Calculated properties

monoclinic HfO2, C_O–W_Hf center, charge -1, spin 1/2, on the O site with 4 Hf at a mean 2.20 Å, about C1 symmetry, nucleus: O with 1 W at 2.00 Å and 2 Hf at 2.05 to 2.12 Å, 2.0 Å from the atom with the most spin by HSE06 → ¹⁷O isotropic hyperfine coupling constant 3.37 MHz, anisotropic part b of the ¹⁷O hyperfine interaction (A∥ = a_iso + 2b) -6.09 MHz, C_Q(¹⁷O) -2.47 MHz, nuclear quadrupole coupling asymmetry η 0.51, N↑ − N↓ in the atom's Voronoi cell 0.059 electrons, integrated p spin density inside the atomic PAW sphere 0.015 electrons
zircon-type HfSiO4, Si_Hf–Si_Hf center, charge -1, spin 1/2, about C1 symmetry, nucleus: O with 2 Si at 1.60 to 1.63 Å, 2.75 Å from the atom with the most spin by r²SCAN on HSE06 geometries (remark: this charge is never the stable one) → C_Q(¹⁷O) -5.24 MHz, N↑ − N↓ in the atom's Voronoi cell 0.059 electrons
beta-Ga2O3, Zr_Ga–V_Ga center, on the Ga site with 4 O neighbours at a mean 1.84 Å and the Ga site with 4 O neighbours at a mean 1.84 Å, net spin 2 μB at charge 0 and 1 μB at charge -1 by DD-r²SCAN (remark: it has rearranged away from the named sites; one charge is never the lowest (negative U); the host also self-traps holes; such barriers missed their lab check, and real ones can be far lower) → non-radiative hole-capture barrier by Marcus theory, starting from charge state -1 0.33 eV
aluminum solute at the Σ9 (114)[1-10] coincidence-site-lattice symmetric tilt boundary in bcc tungsten, one solute atom per 0.85 nm² by RPBE (remark: only its sign in r2SCAN was checked against measurements) → solute-induced change in the work of separation per solute atom in the Rice-Wang model, solute staying where cleavage leaves it (negative = embrittling) -1.09 eV
aqueous Hf-O scission with HF as the etching species (Hf(OH)3-OHf(OH)3 cluster for HfO2), 1 further explicit water, etchant at 1 mol/L, a path on which the metal first binds the new group by ωB97M-V/C-PCM//B3LYP-D4 (remark: this method missed its lab check; includes the metal's uptake of water; the metal may hold too few waters; forms with a further bridge, which can be much lower, were left out) → ΔG_RC relative to isolated reactants (T = 25 °C) -30.6 kJ mol⁻¹, Gibbs free energy difference ΔG at 25 °C of transition state 1 (Hf-F formation accompanied by H transfer) with respect to the sum of the isolated reactants -21.8 kJ mol⁻¹, ΔG of the first intermediate (bond unbroken, new non-aqua ligand on the metal) vs. separated reactants at 25 °C -109.1 kJ mol⁻¹, ΔG(separated reactants → TS2) at 25 °C (H transfer) -66.1 kJ mol⁻¹, free energy of intermediate 2, with the bond unbroken and a new non-aqua ligand on the metal centre, relative to the isolated reactants at 25 °C -106.7 kJ mol⁻¹, ΔG(TS3, Hf–O cleavage) vs. separated reactants at 25 °C -31.4 kJ mol⁻¹
additional cobalt atom in the amorphous Y2O3 matrix, mean over cells' lowest sites by PBEsol on r²SCAN geometries (remark: not checked against measurements; a learned potential made the glass; charge or spin leaves the guest in some cells; an electronic state is unsure) → (0/-1) acceptor level above the valence band 3.59 eV
In-Ga-Zn oxide (amorphous, 1:3:6 metal atomic ratio), O atom (bonded to 1 Ga and 2 Zn; 3.29 Å from the defect) at an O vacancy holding one H (charge +1; as H on metal; the missing O was bonded to 4 Zn; nearest metals Zn at 2.0 Å, Zn at 2.0 Å, Zn at 2.9 Å, Zn at 2.9 Å and Zn at 3.3 Å) by HSE06 on r²SCAN geometries (remark: such values missed their lab check; a learned potential made the glass) → ¹⁷O QCC (C_Q) 3.39 MHz
zircon-type ZrSiO4, P_Si–V_Si center, charge -3, Cs symmetry, local vibrational mode: the only one by HSE06 at r²SCAN's lattice (remark: its lab check passed, but had no case like this; may lie within the host's longitudinal optical band) → harmonic wavenumber ν̃ 1148 cm-1
amorphous In-Zn mixed oxide with a molar In-to-Zn ratio of 2:1, O atom (bonded to 1 In and 2 Zn; 2.92 Å from the defect) at interstitial H (charge +1; as a hydroxyl; nearest metals Zn at 2.5 Å, In at 2.6 Å, In at 2.6 Å, Zn at 2.7 Å and In at 2.8 Å) by LAK on r²SCAN geometries (remark: such values missed their lab check; a learned potential made the glass) → ¹⁷O QCC (C_Q) 3.68 MHz
bare monoclinic ZrO2(-111), surface Zr atom (bonded to 6 O, and to O of the adsorbate; 1.1 Å below the adsorbate-free surface's top heavy atom) beside intact adsorbed SiMe3(OMe), coverage 0.75 per nm² by r²SCAN+rVV10 (remark: at best metastable, as a reacted form is lower) → distance from Zr to its nearest bonded O neighbour 2.10 Å, largest bonded Zr–O distance 2.31 Å, Zr–O(ads) bond length 2.38 Å
ZrB2 (zirconium boride) [P6/mmm, No. 191], Pt interstitial migration by PBEsol on r²SCAN geometries (remark: not checked against measurements; may not be converged with the cell's size; a lower path may be missing) → highest saddle-point energy along the Pt diffusion path relative to bulk Pt 11.74 eV
amorphous InGaZnO4 (cooled at 3 K/ps), Zn atom (bonded to 5 O; 3.15 Å from the defect) at interstitial H (charge +1; as a hydroxyl; nearest metals Ga at 2.5 Å, In at 2.7 Å, Ga at 2.9 Å, In at 3.1 Å and Zn at 3.1 Å) by HSE06 on r²SCAN geometries (remark: such values missed their lab check; a learned potential made the glass) → nuclear quadrupole coupling constant C_Q of ⁶⁷Zn -14.2 MHz
gaseous Rh(EtCp)(C2H4)2, name: (ethylcyclopentadienyl)bis(ethylene)rhodium by G0W0@ωB97X-D3(BJ)//ωB97X-D3(BJ) (remark: not checked against measurements) → binding energy of occupied level 7, counted from the highest, with levels of like energy grouped 10.4 eV, binding energy of occupied level 8, counted from the highest, with levels of like energy grouped 10.6 eV, binding energy of occupied level 9, counted from the highest, with levels of like energy grouped 11.9 eV, binding energy of occupied level 10, counted from the highest, with levels of like energy grouped 12.3 eV, binding energy of occupied level 11, counted from the highest, with levels of like energy grouped 12.7 eV, binding energy of occupied level 12, counted from the highest, with levels of like energy grouped 13.4 eV
4H-SiC [P6_3mc, No. 186], Rh_i, 4H polytype, charge +2, spin 1/2, about Cs symmetry, nucleus: Si with 4 C at 1.87 to 1.90 Å, 4.02 Å from the atom with the most spin, mean of 2 alike by HSE06 (remark: the isotropic part lacks core polarization) → ²⁹Si a_iso -11.5 MHz, ²⁹Si anisotropic hyperfine parameter b (with A∥ = a + 2b) -1.49 MHz
MoN (molybdenum nitride) [Pnma, No. 62], Ir interstitial migration, axes b < c < a by PBEsol on r²SCAN geometries (remark: not checked against measurements; the perfect host can distort, which makes this less sure) → energy barrier for migration parallel to [010] 2.46 eV, in-plane migration barrier, (100) plane 2.77 eV, barrier to long-range 3D migration 3.26 eV, highest saddle-point energy along the Ir diffusion path relative to bulk Ir 10.58 eV
Si2H6(a) → SiH3SiH2(a) + H(a) on Si-terminated TaSi2(10-12) predosed to a coverage of 15.7 F atoms/nm², 1.53 nm² cell by r²SCAN+rVV10//rev-vdW-DF2 (remark: the same calculation in rev-vdW-DF2 missed its lab check on clean surfaces' barriers; the layer has a lower arrangement that the search missed; the surface itself rearranges; counts from the reactant's rearranged layer; the search may have missed a lower arrangement of the layer; may include a further rebuilding of the surface; it binds differently on the clean surface; the clean surface's value is doubtful) → transition-state energy relative to that on the clean surface, both referenced to the gas phase 1.68 eV
reaction Rh(cod)(Cp)* → Rh(Cp)* + cod* on Rh(111) precovered with 10.2 H per nm², 1.57 nm² cell, cod: 1,5-cyclooctadiene by rev-vdW-DF2 (remark: this method missed its lab check on clean surfaces' barriers; DFT didn't follow the whole path; the clean surface's value is doubtful) → transition-state energy relative to that on the clean surface, both referenced to the gas phase 0.10 eV
OH-terminated α-cristobalite SiO2(101) with 4.9 single Si-OH groups per nm², band of the skeletal bend at CH bonded to two C and Hf (the lower in wavenumber of 2 such; 4 modes per cell) at the reacting site after the step O-H* + HfCp2Cl2 → O-Hf(C5H5)2Cl* + HCl, 1.6 nm² cell by r²SCAN+rVV10 (remark: such values missed their lab check in r2SCAN+rVV10; the product may have lower forms) → intensity-weighted ⟨ν̃_harm⟩ 629 cm-1, harmonic frequency ω of the deuterated analog (D for H) 557 cm-1
Al(CH3)/RuAl(110), Al/Ru-terminated surface, 1.01 nm² cell by RPBE//rev-vdW-DF2 (remark: not checked against measurements; lies above a mixture of thinner and denser layers in rev-vdW-DF2) → adlayer formation energy per adsorbate at 2.0/nm², with bulk Al, gaseous CH4 and gaseous H2 as reference states -0.76 eV, adlayer formation energy per adsorbate at 3.9/nm², with bulk Al, gaseous CH4 and gaseous H2 as reference states -0.79 eV, adlayer formation energy per adsorbate at 5.9/nm², with bulk Al, gaseous CH4 and gaseous H2 as reference states -0.80 eV
the aqueous cleavage of the Si-N bond of SiF3-NHSiH3 (a cluster model of silicon nitride) by OH⁻, no further explicit waters, etchant at 1 mol/L, associative path by B3LYP-D4/C-PCM (remark: this method missed its lab check; with so few waters the barrier may be far off; ωB97M-V's Si-N barriers are far below those from measured etch rates) → increase in Gibbs energy at 25 °C across the pair of points setting the barrier in ωB97M-V 117.8 kJ mol⁻¹
Al,W-codoped polar orthorhombic HfO2 (Pca2₁) with 6.25% Al and 3.12% W on the cation sites, stress-free, one quasi-random Hf29Al2WO64 cell, lowest unconstrained path found for polarization reversal in 32 formula units by r²SCAN+rVV10 → V‡ per cation site 33.14 Å^3, computed band gap (at the transition state) 3.26 eV
Y_Zr in a-Zr41Si11N48, mean over sites by RPBE on r²SCAN geometries (remark: not checked against measurements; a learned potential made the glass; some hops don't start from their lowest state; sites were chosen for an easy hop of the host's atom) → energy barrier for hopping into an adjacent Zr vacancy 1.31 eV
amorphous Ga-Zn mixed oxide with a molar Ga-to-Zn ratio of 5:1, O atom (bonded to 2 Ga and 1 Zn at 1.83 to 1.99 Å), defect-free, quenched sample 6 by r2SCAN (remark: such values missed their lab check; a learned potential made the glass) → ¹⁷O QCC (C_Q) 4.96 MHz, asymmetry parameter of the nuclear quadrupole interaction 0.50
single Mg adatom at a close-packed step on vicinal Pt(100) by transition-state theory on RPBE with r²SCAN+rVV10's prefactor (remark: the same calculation in r2SCAN+rVV10 missed its lab check on barriers; the prefactor is assumed, and may be tenfold off) → single-path rate of adatom descent at the step via atomic exchange at 25 °C 0.0097 s⁻¹, single-path rate of adatom descent at the step via atomic exchange at 100 °C 9.0 s⁻¹, single-path rate of adatom descent at the step via atomic exchange at 250 °C 22000 s⁻¹, single-path rate of adatom descent at the step via atomic exchange at 400 °C 1.6e+06 s⁻¹